DFT results

wurtzite GaN with Ca on 25% of the cation sites and Ti on 25% of the cation sites, stress-free, one quasi-random Ga24Ca12Ti12N48 cell; r2SCAN+rVV10; cell volume per cation 25.77 Å³; c/a ratio 1.554; average internal parameter u 0.3905
w-Al0.67Sc0.33N with mutually compensating cation and nitrogen vacancies (2.08% and 2.08% of the respective sublattices), zero stress, one Al31Sc16N47 special quasirandom structure (SQS); r2SCAN+rVV10; cell volume per cation 23.09 Å³; c/a ratio 1.513; average internal parameter u 0.4056
polar orthorhombic (Pca21) HfO2 with Sc on 6.25% of the cation sites and compensating vacancies on 1.56% of the O sites, stress-free, one quasi-random Hf30Sc2O63 cell, uniform polarization reversal with the polar and spacer layers swapping roles; r2SCAN+rVV10 (remark: another path to the same state is lower); V‡ per cation site 35.20 Å³; calculated band gap Eg (at the transition state) 4.22 eV
wurtzite GaN with Ca on 16.7% of the cation sites and Zr on 16.7% of the cation sites, stress-free, one quasi-random Ga32Ca8Zr8N48 cell, uniform polarization reversal through the layered hexagonal structure; r2SCAN+rVV10; V‡ per cation site 24.88 Å³; c/a ratio at the transition state 1.341; calculated band gap Eg (at the transition state) 1.54 eV
Al-doped tetragonal (P42/nmc) HfO2 with Al on 6.25% of cation sites and compensating vacancies on 1.56% of O sites, epitaxially strained to the (111) plane of the polar phase at +2% biaxial strain, in its own lowest-energy orientation, single Hf30Al2O63 SQS; r2SCAN+rVV10 (remark: the tetragonal cell is distorted, and is tetragonal only on average); cell volume per cation 33.54 Å³; average in-plane normal stress, (σ1 + σ2)/2, tension positive 4.3 GPa
nonpolar orthorhombic Pbcn polymorph of HfO2 at an Si cation fraction of 6.25%, epitaxially strained to the (111) plane of the polar phase at +3% biaxial strain, in its own lowest-energy orientation, single Hf30Si2O64 SQS; r2SCAN+rVV10; cell volume per cation 35.34 Å³; average in-plane normal stress, (σ1 + σ2)/2, tension positive 3.4 GPa
sphalerite-structure GaN:Sc (66.7 at.% of cations), zero stress, one Sc32Ga16N48 special quasirandom structure (SQS); r2SCAN+rVV10; cell volume per cation 26.62 Å³
antipolar orthorhombic Pbca HfO2 with a carbon cation fraction of 12.5%, zero stress, one Hf28C4O64 special quasirandom structure (SQS); r2SCAN+rVV10; cell volume per cation 33.19 Å³
Mg/Si co-substituted GaN in the layered hexagonal phase, kept flat, with cation-site fractions of 25% and 25%, respectively, zero stress, one Ga24Mg12Si12N48 special quasirandom structure (SQS); r2SCAN+rVV10; cell volume per cation 21.12 Å³; c/a ratio 1.344
Ge-doped tetragonal Hf0.25Zr0.75O2 (P42/nmc) with 3.12% of the cation sites substituted, zero stress, one Zr24Hf7GeO64 special quasirandom structure (SQS); r2SCAN+rVV10; cell volume per cation 33.35 Å³
Ge-substituted tetragonal ZrO2 (P42/nmc) with a dopant cation fraction of 12.5% and dopant clustering on neighboring sites, variable-cell relaxation to zero stress, Zr28Ge4O64 supercell; r2SCAN+rVV10; cell volume per cation 33.23 Å³
co-substituted layered hexagonal Al0.67Sc0.33N (no buckling allowed) with Ti at a cation fraction of 2.08% and C at an anion fraction of 2.08%, zero stress, one Al31Sc16TiCN47 special quasirandom structure (SQS); r2SCAN+rVV10; cell volume per cation 21.91 Å³; c/a ratio 1.249
La-doped m-ZrO2 (P21/c), 6.25 cat% La, with 1.56% compensating O vacancies, epitaxially strained to the (111) plane of the polar phase at 0% biaxial strain, in its own lowest-energy orientation, single Zr30La2O63 SQS; r2SCAN+rVV10 (remark: the monoclinic phase is strongly distorted); cell volume per cation 33.71 Å³; average in-plane normal stress, (σ1 + σ2)/2, tension positive -7.0 GPa
layered hexagonal (held flat) AlN with B on 4.17% of the cation sites, clamped to the wurtzite phase's (0001) plane at +3% biaxial strain, one quasi-random Al46B2N48 cell; r2SCAN+rVV10; cell volume per cation 18.80 Å³; c/a ratio 1.357; average in-plane normal stress, (σ1 + σ2)/2, tension positive -11.4 GPa
B-La co-doped wurtzite AlN with 12.5% B and 12.5% La on the cation sites, zero stress, one Al36B6La6N48 special quasirandom structure (SQS); r2SCAN+rVV10; cell volume per cation 22.41 Å³; c/a ratio 1.575; average internal parameter u 0.3797
Ca-doped tetragonal (P42/nmc) ZrO2 with Ca on 3.12% of cation sites and compensating vacancies on 1.56% of O sites, epitaxially strained to the (111) plane of the polar phase at +1% biaxial strain, in its own lowest-energy orientation, single Zr31CaO63 SQS; r2SCAN+rVV10; cell volume per cation 34.07 Å³; average in-plane normal stress, (σ1 + σ2)/2, tension positive 2.9 GPa